[HSE06] wurtzite-type ZnO with cadmium substituted on 41.7% of the cation sites, stress-free, Zn₂₈Cd₂₀O₄₈ SQS supercell, one configuration (remark: not checked against measurements): piezoelectric coupling coefficient k_t^2 = 9.7 %
[LDA] Ca/Si co-substituted wurtzite AlN with cation-site fractions of 8.33% Ca and 8.33% Si, (0001) epitaxial film, 0% biaxial strain, alloy modeled by one Al₄₀Ca₄Si₄N₄₈ SQS (remark: the same calculation in r2SCAN+rVV10 missed its lab check): piezoelectric coupling coefficient k_t^2 = 8.6 %